Crystal; Space group; Case; Functional; Remark; Result
ScZrRhCu; No. 216; +0.75% isotropic strain within the (001) plane; PBEsol; -; volume 16.8 Å3/atom
Ir4SO3Cl4; P3m1; -; r2SCAN+D3(BJ); -; electron effective mass 0.77 m_e
Y2HfO3; No. 139; -; rev-vdW-DF2; -; formation enthalpy -2.77 eV per atom
Ni2AuSn2; P3m1; at 12 GPa; HSE06; -; volume 15.6 Å3/atom
SrPdH6; R-3m; -; HSE06; -; calculated energy band gap 2.78 eV
Gd5ScTeO12; P1; -; MACE-MPA-0 (machine-learned potential); -; "shear modulus (VRH average) 59.52 GPa; VRH Young's modulus 155.3 GPa; highest zone-center phonon frequency of the computed cell 641.1 1/cm; energy relative to the composition-weighted average of Gd6TeO12 and Sc6TeO12 in their R-3 forms 9.859 meV atom⁻¹; VRH Poisson's ratio 0.304; speed of sound (longitudinal, polycrystalline) 5.441 km s⁻¹"
Sr4Ag3AuBi4; No. 8; -; r2SCAN; -; "density ρ 7.852 g/cm^3; average nearest-neighbor distance ⟨dNN⟩ 3.044 Å; lattice constant a 19.39 Å; cell parameter along the b axis 4.891 Å; lattice parameter c 8.458 Å; conventional unit cell angle β 115.9 degrees"
Nb8Ag; I4/mmm; +0.5% biaxial strain in the (001) plane; PET-OMat-S (machine-learned potential); without LO-TO splitting; ω_max(Γ) 208 1/cm
AlInGa2Sb3As; Cm; -; r2SCAN; -; formation enthalpy -0.28 eV per atom
NbRuIrCo; No. 47; -; PET-OMat-S (machine-learned potential); -; lowest optical-branch frequency at the BZ center (negative for an imaginary mode) 132.9 1/cm
Tl2Ga2AlSb5; No. 160; -; PBEsol; -; volume 31.8 Å3/atom
MgNiZn; No. 74; in the unit cell of MgIrZn; SCAN+rVV10; -; average DOS within approximately ±0.2 eV of the Fermi level 0.413 states/eV per atom
ordered Ba1.5Sr0.5GeTe4; No. 6; -; LDA; -; electron effective mass 0.49 m_e
Na2LaBiTe4; No. 10; -; PET-MAD-S 1.6 (machine-learned potential); -; "shear modulus (VRH average) 17.30 GPa; VRH Young's modulus 43.91 GPa; VRH Poisson's ratio 0.269; speed of sound (longitudinal, polycrystalline) 3.136 km s⁻¹; transverse wave speed cT in a polycrystalline solid 1.763 km s⁻¹; Debye temperature from elastic wave velocities 180.8 K"
Ca3CdF8; No. 221; -; PBEsol; -; "shear modulus (VRH average) 38.75 GPa; VRH Young's modulus 102.0 GPa; highest zone-center phonon frequency of the computed cell 394.0 1/cm; energy relative to the composition-weighted average of CaF2 and CdF2 in their Fm-3m forms 1.918 meV atom⁻¹; VRH Poisson's ratio 0.316; speed of sound (longitudinal, polycrystalline) 6.000 km s⁻¹"
ordered In0.75Al0.25P0.5Sb0.5; No. 25; -; SOGGA; -; bulk modulus K 58 GPa